| formula | space group | case | theory | remark | result |
|---|---|---|---|---|---|
| amorphous In-Ga-O with In:Ga = 1:2 | - | Ga atom (bonded to 4 O at 1.82 to 1.93 Å), quenched sample no. 3, free of defects | HSE06 on r2SCAN geometries | such values missed their lab check; a learned potential made the glass | ⁷¹Ga quadrupolar coupling constant C_Q -19.0 MHz |
| Si-I | - | S(Si)–S(Si), charge +1, spin 1/2, about D3d symmetry, nucleus: Si with 4 Si at 2.35 to 2.37 Å, 3.8 Å from the atom with the most spin, mean of 12 alike | DD-PBE0 on HSE06 geometries | probably depends on the cell's size; sensitive to the k-mesh; the isotropic part lacks core polarization | isotropic hyperfine interaction with the ²⁹Si nucleus -12.1 MHz; anisotropic ²⁹Si hyperfine constant b (A∥ = a + 2b) -0.51 MHz |
| wurtzite AlN | P6₃mc | Hᵢ–Y(Al), charge -1, Cs symmetry, local vibrational mode: the 2nd highest of 3 | r2SCAN | - | harmonic frequency ω 1531 cm-1; harmonic frequency with the defect's H replaced by D 1105 cm-1 |
| Si₂CN₄ | Aea2 | vanadium substitutional on carbon | r2SCAN | - | V site-projected magnetic moment inside the PAW augmentation sphere, defect charge 0 0.99 Bohr magnetons; V site-projected magnetic moment inside the PAW augmentation sphere, defect charge -2 0.89 Bohr magnetons |